Crystal; Space group; Case; Functional; Remark; Result; lab value
Cu₆Fe₂S₁₂Sn₃Zn; I4̄; -; Boltzmann equation in r²SCAN; -; mean relative spectral width of the phonon modes at room temperature from Boltzmann transport theory at the r²SCAN level 2.57 %; -
CuIn₃Se₅; P1; -; HSE06 hybrid DFT; -; "calculated direct gap E_g^dir 1.18 eV; calculated electronic band gap E_g with SOC included 1.12 eV"; CuIn3Se5 (phase not stated): band gap 1.23 eV
FeO₅SbSr; C2/c; -; HSE06, on the structure from r²SCAN+U, of the electrons alone, at long wavelengths; -; "optical anisotropy Δn 0.107; refractive index 1.924"; -
CoGa₅Ti; P4/mmm; -; r2SCAN meta-GGA; -; "ρ 7.24 g/cm³; energy relative to competing phases -6 meV atom⁻¹; cohesive energy (E_coh) 3.69 eV/atom; electronic density of states at the Fermi level N(E_F) 0.35 per eV per atom"; -
Tb3Ni13B2; P6/mmm; -; r²SCAN+rVV10; "4f moments left out; the magnetic order is undecided"; magnetic moment 0.0 μB/atom; -
Co₂PbZr₂; Cmmm; -; r2SCAN meta-GGA; -; "shear elastic modulus 53 GPa; Young's modulus E 136 GPa"; -
Pd₃Te₄; R3̄m; -; the bands' velocities (r²SCAN, with PBEsol's spin-orbit correction); -; plasma energy ħω_p (r2SCAN) 4.67 eV; -
AlSbTeZn; R3m; gap: HSE06, wavelength: 365, pitch: 164, height: 292; an index that was given by hand; with an index that was given by hand; "efficiency of one zone of a flat lens at a wavelength of 365 nm 16.9 %; Re(ñ) of the film at 365 nm 4.16; film extinction coefficient at 365 nm 0.41"; -